- GeS2 (Ibam): r2SCAN+rVV10 density 2.94 g/cm³, energy above competing phases 39 meV/atom, cohesive energy 3.77 eV/atom [observed: GeS2 (orthorhombic, Fdd2): density 2.94 g/cm³ (single crystal); GeS2 (phase not stated): cohesive energy 3.63 eV per atom (heats of formation)]
- RbLi2Bi (Pmmn): r2SCAN+rVV10 density 4.18 g/cm³, cohesive energy 2.25 eV/atom
- fcc La (Fm-3m), no spin: r2SCAN meta-GGA density 6.25 g/cm³, cohesive energy 3.92 eV/atom, states at Fermi level 1.967 per eV per atom [observed: La (P63/mmc): cohesive energy 102 kcal/mol (heat of sublimation); La (β, fcc, Fm-3m): density 6.19 g/cm³]
- Zr8Rh7Bi8 (F-43m): r2SCAN meta-GGA density 10.01 g/cm³, energy above competing phases 61 meV/atom, cohesive energy 5.17 eV/atom, states at Fermi level 0.46 per eV per atom